{"compound": "gaseous Al3(C6H18PSi2)3H6 in the saturated vapor over solid Al3(C6H18PSi2)3H6 (C6H18PSi2 has SMILES C[Si](C)(C)[P-][Si](C)(C)C)", "system": "molecular crystal, space group P63", "method": "r²SCAN-D4//rev-vdW-DF2", "remark": "the same calculation in rev-vdW-DF2 missed its lab check on differences between like compounds; melting and decomposition are ignored; this method overstates metal-organics' vapor pressures, on average over tenfold", "vapor mole fraction yi at P_sat = 1 Torr": 1}
{"compound": "reaction Ir(EtCp)(chd)* → Ir(EtCp)* + chd* on Ir(211) precovered with 1.6 (EtCp) per nm²", "system": "1.82 nm² cell, chd: 1,3-cyclohexadiene", "method": "harmonic transition-state theory on rev-vdW-DF2", "remark": "this method missed its lab check on clean surfaces' barriers; an adsorbate's ring lies on the surface, and has nearly left its metal; may be too fast, as any rise to the separated fragments isn't counted", "log10(kf/s⁻¹) at 200 °C": 5.5, "log10(kf/s⁻¹) at 300 °C": 7.0, "log10(kf/s⁻¹) at 400 °C": 8.0}
{"compound": "CH3NH2 adsorbed on Al/Cu-terminated η2-CuAl(001) (axes b < c < a)", "method": "r²SCAN+rVV10//rev-vdW-DF2", "remark": "the same calculation in rev-vdW-DF2 missed its lab check on binding energies", "harmonic Gibbs free energy of adsorption at 10 Pa and 200 °C [eV]": -0.22, "harmonic Gibbs free energy of adsorption at 10 Pa and 300 °C [eV]": 0.02, "harmonic Gibbs free energy of adsorption at 10 Pa and 400 °C [eV]": 0.26}
{"compound": "wurtzite AlN", "space_group": "P63mc, No. 186", "system": "Os-on-Al substitution, charge +3, spin 1, about C3v symmetry, nucleus: Al with 4 N at 1.86 to 2.01 Å, 3.23 Å from the atom with the most spin, mean of 3 alike", "method": "DD-PBE0 on HSE06 geometries", "²⁷Al CQ [MHz]": 11.6, "atomic spin population (Voronoi partitioning) [electrons]": 0.012}